First-principles data

AlN(0001) with 3/4 ML of F (1 ML = one per top-layer Al atom), surface Al atom (bonded to 3 N, and to Cl of the adsorbate; 1.7 Å below the adsorbate-free surface's top heavy atom) beside reacted HCl (split into Cl (on Al) and H (on F)), coverage = 1.00/nm2 by HSE06 ΔSCF on r²SCAN+rVV10 geometries (remark: its lab check passed, but had no case like this; the slab has an unscreened polarization field; the slab's own field lowers the top's lines by roughly 0.55 eV against the substrate's; its calibration, in a metal, may not carry over; other products may be lower) -> EB(Al 2p3/2) (adsorbate-free surface E_vac = 0, calibrated to one experimental line) 80.24 eV
the Σ13 (510)[001] symmetric tilt grain boundary in CsCl-type IrAl by r²SCAN -> r_max of interstitial sites (site centre to nearest nucleus) 2.28 angstrom
Zn diffusion along the Σ5 (210)[001] symmetric tilt grain boundary in fcc Cu by RPBE (remark: the same calculation in r2SCAN missed its lab check; may depend on the cell's width) -> Q along [001] (formation + migration) 0.70 eV, change in diffusion activation energy from bulk to boundary (direction of lowest activation energy) -0.94 eV, lowest grain-boundary diffusion activation energy relative to bulk, including the segregation energy -1.09 eV
bcc Mo(110) / I4/mmm Al4Ca(100) junction, bottom-to-top order, 21:3 surface-cell match, maximum strain 0.8%, 9° twist between close-packed rows of successive crystals by r²SCAN (remark: an idealized interface) -> interface interlayer spacing, Mo below, Al4Ca above 2.28 angstrom, shortest Mo-Al distance between the lower Mo and the upper Al4Ca 2.53 angstrom, shortest Mo-Ca distance between the lower Mo and the upper Al4Ca 3.14 angstrom
Sc-doped (11-21)[1-100] symmetric tilt GB in hcp Ru, one solute per 0.84 nm² of boundary area by PBEsol (remark: only its sign in r2SCAN was checked against measurements) -> free-surface minus interface segregation energy per solute atom (Rice-Wang, negative = embrittling), with the solute at its as-cleaved surface site -1.21 eV
baddeleyite-type hafnium(IV) oxide, Al-for-Hf substitution by r²SCAN with HSE06 band edges + a polaron self-interaction correction (remark: a charge may not be stable; the host's gap may be too narrow; the carriers probably lie mostly on the host's atoms; this method missed its lab check) -> acceptor ionization energy (0/−1) 1.15 eV, acceptor level (0/−1) below Ec 4.53 eV
Hf(NEtMe)4 adsorbed on bare α-MoO3(010), intact molecule, surface coverage 0.77 nm^-2 by r²SCAN+rVV10 (remark: the gap nearly closes, so it's sensitive to the cell and method) -> E_def(surface) 0.40 eV, adsorbate strain energy (distortion/interaction analysis) 1.55 eV, interaction energy (E_int) of the distorted fragments, adsorbate and surface -3.71 eV, ΔEc,nl on adsorption (nonlocal dispersion term) -0.86 eV
TiO2:B,Ta (rutile, 1 B_Ti + 1 Ta_Ti in 8 f.u.), lowest-energy configuration in the search, zero-stress geometry, symmetry P1, a ≤ b along the parent rutile axes by LDA (remark: not checked against measurements) -> lattice parameter a 4.563 angstrom, lattice parameter b 4.660 angstrom, cell length c 2.894 angstrom, V/f.u. 30.76 Å3, maximum deviation of the cell angles from 90° 0.3 deg